When a surface O atom (bonded to H and 2 La; donating an H bond to O; 0.1 Å above the adsorbate-free surface's top heavy atom) beside the adsorbed product of the step O-Zr(NEtMe)3* + H2O → O-Zr(NEtMe)2(OH)* + HNEtMe (earlier: Zr(NEtMe)4 binds at O-H and loses NEtMe as HNEtMe) on hydroxylated hexagonal La2O3(0001) (10.0 OH/nm²) (coverage 0.83 per nm²) is calculated with r²SCAN ΔSCF on r²SCAN+rVV10 geometries (remark: its lab check passed, but had no case like this; one of several forms of this termination; the surface is metastable, as it has a lower form; the substrate's O line converged slowly; the product may have lower forms; a little less sure, as it converged slowly), the O 1s chemical shift referenced to the substrate's own O 1s line is 1.39 eV and the relaxation contribution to the O 1s chemical shift with respect to the substrate peak is 1.18 eV.

When a surface O atom (bonded to 2 Al, and to Hf of the adsorbate; accepting an H bond from O; level with the adsorbate-free surface's top heavy atom) beside the adsorbed product of the step O-H* + Hf(NEtMe)4 → O-Hf(NEtMe)3* + HNEtMe on hydroxyl-terminated α-Al2O3(0001) at a bridging OH coverage of 15.3 nm⁻² (coverage 0.73 per nm²) is calculated with r²SCAN ΔSCF on r²SCAN+rVV10 geometries (remark: its lab check passed, but had no case like this; the product may have lower forms), the O 1s chemical shift referenced to the substrate's own O 1s line is -0.78 eV, the initial-state component of the O 1s binding energy shift with respect to the substrate line is -0.57 eV and the relaxation contribution to the O 1s chemical shift with respect to the substrate peak is -0.21 eV.